Calculated properties

| Formula | Symmetry | System | Method | Remark | Result |
|---|---|---|---|---|---|
| clean monoclinic HfO₂(1̄11) substrate after CF adsorption | - | coverage 0.76 per nm², reacted: split into C (on Hf and O) and F (on Hf), 1 C-F bond opened | RPBE-D3//r2SCAN+rVV10 | not checked against measurements; other products may be lower | adsorption energy with surface reaction, referenced to the gas-phase molecule (exothermic negative) -3.57 eV |
| surface reaction SiCl₂_ad → SiCl_ad + Cl_ad on Si-terminated CoSi₂(111) in the presence of 10.8 coadsorbed O per nm² | - | 1.12 nm² of surface per periodic cell | r2SCAN+rVV10//rev-vdW-DF2 | the same calculation in rev-vdW-DF2 missed its lab check on clean surfaces' barriers; the surface itself rearranges; the layer rearranges into a lower form than its reference; an adsorbed state may be short-lived; the layer has a lower arrangement that the search missed; may include a further rebuilding of the surface; only an estimate, as no saddle converged | reverse barrier referenced to the products adsorbed separately 0.86 eV |
| SiHF₃ + BH₃ → SiH₂F₂ + BH₂F ligand-exchange transition state in the gas phase | - | along the singlet reaction coordinate | ωB97X-D3(BJ) | - | absolute frequency of the imaginary mode 155 cm⁻¹; Si–B bond length (additional bond between the reactants) 2.33 Å; Mayer bond order of the extra silicon–boron bond connecting the two reactant fragments 0.21; overall charge on the first reactant's atoms by Hirshfeld (stockholder) partitioning 0.06 e |
| diffusion of iron in bulk copper | - | - | RPBE | the same calculation in r2SCAN missed its lab check | diffusion barrier of the Fe_CuV_Cu pair 0.77 eV |
| (2×1) Si(100) with H on every dimer atom, one each | - | etch step (*Si)SiBr3 + Br(g) → *Si• + SiBr4(g) (Br• breaking the last Si-Si back bond; once the site has reacted with 2 HBr), simulation cell with a 1.18 nm² cross-section parallel to the surface | RPBE//r2SCAN+rVV10 | not checked against measurements; without the halogen atom's spin-orbit coupling | adsorption energy before reaction (negative if bound) -0.25 eV; ΔEr from isolated reactants to desorbed products -2.59 eV |
| α-cristobalite SiO₂(101) surface with 4.9 single silanol groups/nm² | - | reaction O-SiHMe(OEt)* + H2O → O-SiHMe(OH)* + EtOH (co-reactant's ligand exchange; following O-H* + SiHMe(OEt)2 → O-SiHMe(OEt)* + EtOH; the grafted Si is bonded to one O of the surface), calculated in a cell of 1.63 square nanometers | RPBE//r2SCAN+rVV10 | r2SCAN+rVV10 missed its lab check on barriers; a higher saddle may lie on the way | activation energy from the adsorbed state 1.37 eV; saddle-point energy relative to the reactant asymptote 1.02 eV; E(TS) − E(adsorbed products) 1.43 eV |
| gaseous SnH3Ph | - | name: trihydrido(phenyl)tin | G0W0@ωB97X-D3(BJ)//ωB97X-D3(BJ) | - | negative of the energy of occupied level 1 relative to vacuum, counted from the highest, degenerate levels grouped 9.3 eV |
| initially bare rutile TiO2(110), after replacing 1.7 O per nm² by S | - | 1.15 nm² cell | RPBE//r2SCAN+rVV10 | sensitive to the slab's thickness | change in the vacuum level from the unmodified surface, with potentials aligned deep in the slab 0.21 eV |
| gaseous VCl3(NHtBu) | - | name: (tert-butylamido)trichlorovanadium | ωB97X-D3(BJ) | - | largest angle subtended at V by Cl and N 109 deg |
| hafnon (HfSiO₄) | - | substitutional titanium impurity at the hafnium site adjacent to a vacancy on the hafnium sublattice, charge -1, spin 1/2, about C1 symmetry, nucleus: Hf with 8 O at 1.97 to 2.36 Å, 2.36 Å from the atom with the most spin | PBEsol on HSE06 geometries | this charge is never the stable one | spin density integrated over the atom's Voronoi cell -0.007 electrons |
| clean Mo(110) | - | Co atom (in C5H5Co; bonded to 5 C, and to 4 Mo of the surface) of the adsorbed product of the step CoCp2 → Co(C5H5)* + C5H5*, adsorbate coverage of 0.89 per nm² | r2SCAN ΔSCF on r2SCAN+rVV10 geometries | its lab check passed, but had no case like this; its calibration, in a metal, may not carry over; the product may have lower forms; less sure for a transition metal in a compound | BE(Co 2p3/2) relative to the Fermi edge with single-line experimental calibration 778.56 eV |
| phosphorus at the coherent interface between copper (111) and bilayer hexagonal BN | - | interfacial solute density of one atom per 0.66 nm², 1:1 surface cells in coincidence at 0°, BN side strained by 0.7% and 0.7% | r2SCAN+rVV10 | not checked against measurements; an idealized interface, with no sites tried inside the BN | minimum segregation energy over all sites, relative to a substitutional site in bulk Cu (negative if bound) -1.03 eV |
| hydroxylated monoclinic ZrO2(-111), with 4.5 bridging OH per nm² | - | band of the symmetric Hf-O stretch of O bonded to Hf and Zr (mixed with the Zr-O stretch of O bonded to Hf and Zr; antisymmetric Zr-O stretch of O bonded to Hf and three Zr; one mode per cell) at the reacting site after the step O-H* + O-HfCl3* → (O)2HfCl2* + HCl (earlier: HfCl4 binds at O-H and loses Cl as HCl), 1.3 nm² cell | PBEsol | not checked against measurements; the product may have lower forms; rough, from few k-points | in-plane infrared intensity Ix + Iy per cell 260 km/mol |
| ordered Hf₀.₅Zr₀.₅O₂ | Pc | substitutional lanthanum impurity at the zirconium site adjacent to a substitutional tungsten impurity at the hafnium site, polar orthorhombic phase, Hf and Zr in alternate (001) planes, charge -1, spin 1, about C1 symmetry, nucleus: La with 8 O at 2.24 to 2.90 Å, part of the defect, 3.76 Å from the atom with the most spin | r2SCAN on HSE06 geometries | hardly checked against measurements for such a metal; the isotropic part lacks core polarization | isotropic hyperfine constant a_iso of ¹³⁹La -0.12 MHz; axial component T of the ¹³⁹La A-tensor (A∥ = a_iso + 2T) -0.58 MHz |
| β-phase Ga₂O₃(010) surface after hydroxylation, with areal densities of 5.8 nm⁻² for terminal OH and 5.8 nm⁻² for bridging OH | - | reaction O-GaCl2* + H2O → O-GaCl(OH)* + HCl (co-reactant's ligand exchange; following O-H* + GaCl3 → O-GaCl2* + HCl; the grafted Ga is bonded to one O and two OH of the surface), cell cross-section 1.37 nm² parallel to the surface | transition-state theory on rev-vdW-DF2//r2SCAN+rVV10 | r2SCAN+rVV10 missed its lab check on barriers; the barrier may be largely the molecule's release from another site; the saddle may be that of another motion | lg(k/s⁻¹), adsorbed state → TS, at 300 °C 2.6; lg(k/s⁻¹), adsorbed state → TS, at 400 °C 4.0 |
| reconstructed, unterminated β-Si₃N₄(0001) slab | - | one impact of a neutral 50 eV Ar atom, incident along the normal, aimed at a point 0.1 Å from the middle of the widest gap between the top atoms, trajectory axis 0.24 Å from N sitting 1.7 Å below the top and 1.54 Å from Si sitting 1.9 Å below the top, slab temperature 0 K, depth below the host's uppermost atom (above it counts as negative) | r2SCAN molecular dynamics | the slab is thin for this impact; one trajectory, not a mean | projectile depth d(t = 38.7 fs) 2.15 Å; projectile depth d(t = 83.9 fs) 3.37 Å; projectile depth d(t = 150.9 fs) 1.56 Å; projectile depth d(t = 201.3 fs) -0.51 Å; projectile depth d(t = 229.1 fs) -1.73 Å |